Calculated properties

| Formula | System | Method | Result |
|---|---|---|---|
| reaction of VOCl3 with HCOOH to form VO(HCOO)Cl2 and HCl in the gas phase | - | ωB97X-D3(BJ) | H-Cl distance (new bond, second product) 1.28 Å; MBO(H–Cl) for the new bond in the second product 0.99 |
| the reactant complex of the gas-phase silylation IrCl3 + SiH2Cl2 → Ir(SiHCl2)Cl2 + HCl | triplet | ωB97X-D3(BJ) | d(H–Cl) for the bond formed by the reaction 2.62 Å; hydrogen-chlorine bond order from Mayer analysis for the bond that the reaction forms 0.00 |
| the transition state of the gas-phase protolysis HfCl4 + CH3CH(CH3)OH → Hf(CH3CH(CH3)O)Cl3 + HCl | singlet path | ωB97X-D3(BJ) | interatomic distance R(H-Cl) of the incipient bond 1.40 Å; Mayer bond order of the developing hydrogen–chlorine bond 0.71 |
| pre-reaction complex of the gas-phase protolysis BCl3 + (CH3)3CNH2 → BCl2NHC(CH3)3 + HCl | 2S+1 = 1 | ωB97X-D3(BJ) | d(H–Cl) for the bond formed by the reaction 2.57 Å; hydrogen-chlorine bond order from Mayer analysis for the bond that the reaction forms 0.00 |
| IrCl3···(CH3)3CNH2 reactant complex on the gas-phase protonolysis pathway to Ir((CH3)3CNH)Cl2 + HCl | triplet spin state | ωB97X-D3(BJ) | d(H–Cl) for the bond formed by the reaction 2.70 Å; hydrogen-chlorine bond order from Mayer analysis for the bond that the reaction forms 0.03 |
| the reactant complex of the gas-phase protolysis Sn(OH)2Cl2 + H2O → Sn(OH)3Cl + HCl | singlet | ωB97X-D3(BJ) | d(H–Cl) for the bond formed by the reaction 3.82 Å; hydrogen-chlorine bond order from Mayer analysis for the bond that the reaction forms 0.00 |
| the transition state of the gas-phase protolysis GeH2Cl2 + H2 → GeH3Cl + HCl | singlet path | ωB97X-D3(BJ) | interatomic distance R(H-Cl) of the incipient bond 1.75 Å; Mayer bond order of the developing hydrogen–chlorine bond 0.27 |
| pre-reaction complex of the gas-phase protolysis Hf(OH)3Cl + H2O → Hf(OH)4 + HCl | 2S+1 = 1 | ωB97X-D3(BJ) | d(H–Cl) for the bond formed by the reaction 2.66 Å; hydrogen-chlorine bond order from Mayer analysis for the bond that the reaction forms 0.03 |